{"formula": "an interstitial O2 molecule in amorphous In-Ga oxide (In:Ga = 1:5)", "case": "charge -2, as a peroxide ion, with O bonded to Ga at 2.04 Å, In at 2.17 Å, and O bonded to Ga at 2.10 Å, Ga at 2.12 Å", "xc": "DFT (r2SCAN)", "remark": "a learned potential made the glass", "O-O bond length [Å]": 1.484, "highest harmonic wavenumber of the defect's atoms, with the host held [cm-1]": 860, "mean Bader charge of that O [e]": -0.70}